Computed values

When a Hf atom (bonded to 5 O at 1.99 to 2.16 Å; 2.4 Å from the defect's centre; 0.4 Å into the amorphous HfO2 from the interface) at an O vacancy (charge +2; 0.6 Å into the amorphous InGaZn4O7 from the interface) in a stack of a-HfO<sub>2</sub> on a-InGaZn<sub>4</sub>O<sub>7</sub> is calculated with HSE06 ΔSCF (remark: atoms' shifts narrowly missed their lab check; one small model of the interface; includes a wider rearrangement of the stack; the frozen core made Hf's shifts 21% too large in test molecules), the core-level Hf 4f binding-energy shift (relative to the same atom without the defect) is 0.44 eV. We ran PBEsol ΔSCF on r²SCAN geometries on the Hf–Hf complex (Hf<sub>Y</sub>–Hf<sub>Y</sub>) in bixbyite Y<sub>2</sub>O<sub>3</sub> (charge 0, on the Y site with 6 O at 2.25 to 2.33 Å, atom: Hf with 5 O at 2.06 to 2.34 Å, part of the defect) (remark: such values missed their lab check, which had only other elements; the frozen core may make Hf's shifts 10 to 20% too large) and found that its core-level Hf 4f binding-energy shift (relative to Hf on Y's site at charge +1) is -1.24 eV. When a Hf atom (bonded to 7 O at 1.99 to 2.50 Å; 2.9 Å from the defect's centre; 1.0 Å into the amorphous HfO2 from the interface) at interstitial H (charge +1; 0.6 Å into the amorphous HfO2 from the interface) in a stack of a-HfO<sub>2</sub> on a-Al<sub>2</sub>O<sub>3</sub> is calculated with PBEsol ΔSCF on HSE06 geometries (remark: atoms' shifts narrowly missed their lab check; one small model of the interface; includes a wider rearrangement of the stack; the frozen core made Hf's shifts 21% too large in test molecules), the core-level Hf 4f binding-energy shift (relative to the same atom without the defect) is 0.21 eV, the initial-state part of the Hf 4f shift (relative to the same atom without the defect) is 0.21 eV and the final-state (screening) part of the Hf 4f shift (relative to the same atom without the defect) is 0.00 eV. We ran PBEsol ΔSCF on r²SCAN geometries on the Hf–Al complex (Hf<sub>Zr</sub>–Al<sub>Zr</sub>) in monoclinic ZrO<sub>2</sub> (charge -1, atom: Hf with 7 O at 2.04 to 2.25 Å, part of the defect) (remark: such values missed their lab check, which had only other elements; the frozen core may make Hf's shifts 10 to 20% too large) and found that its core-level Hf 4f binding-energy shift (relative to Hf on Zr's site at charge 0) is -0.24 eV. We ran r²SCAN ΔSCF on HSE06 geometries on a Hf atom (bonded to 6 O at 2.01 to 2.72 Å and 1 F at 2.11 Å; bonded to the added F; 0.8 Å into the orthorhombic Hf0.5Zr0.5O2 from the interface) at an O vacancy with added F (charge -1; 0.7 Å into the orthorhombic Hf0.5Zr0.5O2 from the interface) in a stack of orthorhombic Hf0.5Zr0.5O2(100) on amorphous SiO2 (remark: atoms' shifts narrowly missed their lab check; one small model of the interface; the alloy is an ordered stand-in; the frozen core made Hf's shifts 21% too large in test molecules) and found that its core-level Hf 4f binding-energy shift (relative to the mean line inside the orthorhombic Hf0.5Zr0.5O2 without the defect) is -0.17 eV. We ran HSE06 ΔSCF on a Hf atom (bonded to 5 O at 1.97 to 2.20 Å; 2.0 Å from the defect's centre; 1.8 Å into the monoclinic HfO2 from the interface) at an O vacancy (charge -2; 3.5 Å into the monoclinic HfO2 from the interface) in a stack of monoclinic HfO2(001) on amorphous SiO2 (remark: atoms' shifts narrowly missed their lab check; one small model of the interface; the frozen core made Hf's shifts 21% too large in test molecules) and found that its core-level Hf 4f binding-energy shift (relative to the mean line inside the monoclinic HfO2 without the defect) is -2.68 eV. When a Hf atom (bonded to 6 O at 1.97 to 2.25 Å and 1 F at 2.13 Å; bonded to the added F; 2.3 Å into the amorphous HfO2 from the interface) at an O dangling bond (backed by two Hf) with F in place of the O (charge 0; 1.4 Å into the amorphous HfO2 from the interface) in a stack of a-HfO<sub>2</sub>-coated WSe<sub>2</sub> monolayer is calculated with PBEsol ΔSCF on HSE06+D3(BJ) geometries (remark: atoms' shifts narrowly missed their lab check; one small model of the interface; the frozen core made Hf's shifts 21% too large in test molecules), the core-level Hf 4f binding-energy shift (relative to the mean line inside the amorphous HfO2 without the defect) is 0.19 eV, the initial-state part of the Hf 4f shift (relative to the mean line inside the amorphous HfO2 without the defect) is 0.22 eV and the final-state (screening) part of the Hf 4f shift (relative to the mean line inside the amorphous HfO2 without the defect) is -0.03 eV. We ran r²SCAN ΔSCF on HSE06 geometries on a Hf atom (bonded to 5 O at 1.93 to 2.77 Å and 1 Si at 2.79 Å; 1.6 Å from the defect's centre; 1.7 Å into the amorphous HfSiO4 from the interface) at an O vacancy (charge 0; 0.4 Å into the amorphous HfSiO4 from the interface) in a stack of (001)Si/HfSiO<sub>4</sub> structure (remark: atoms' shifts narrowly missed their lab check; one small model of the interface; the frozen core made Hf's shifts 21% too large in test molecules) and found that its core-level Hf 4f binding-energy shift (relative to the same atom without the defect) is -0.61 eV. We ran r²SCAN ΔSCF on HSE06 geometries on a Hf atom (bonded to 6 O at 2.00 to 2.37 Å; 2.3 Å from the defect's centre; 3.6 Å into the amorphous HfO2 from the interface) at an O vacancy with added 2 H (charge +4; 5.3 Å into the amorphous HfO2 from the interface) in a stack of a-HfO<sub>2</sub> on a-InGaZnO<sub>4</sub> (remark: atoms' shifts narrowly missed their lab check; one small model of the interface; includes a wider rearrangement of the stack; the passivant doesn't stay bonded at the defect; the frozen core made Hf's shifts 21% too large in test molecules) and found that its core-level Hf 4f binding-energy shift (relative to the mean line inside the amorphous HfO2 without the defect) is 0.64 eV. When a Hf atom (bonded to 6 O at 2.14 to 2.48 Å and 1 Hf at 3.08 Å; 2.1 Å from the defect's centre; 3.1 Å into the monoclinic HfO2(010) from the electrode's outer plane) at an O vacancy (4.4 Å into the monoclinic HfO2(010) from the electrode's outer plane) in a stack of monoclinic HfO2(010) between TiN(001) electrodes is calculated with LAK ΔSCF on r²SCAN geometries (remark: atoms' shifts narrowly missed their lab check; one small model of the interface; the stack has a lower, rebuilt form; without the defect, a final state screened by an electron from the metal, up to 1 eV under the poorly screened one; a final state screened by an electron from the metal, up to 1 eV under the poorly screened one; the frozen core made Hf's shifts 21% too large in test molecules), the core-level Hf 4f binding-energy shift (relative to the same atom without the defect) is -0.56 eV.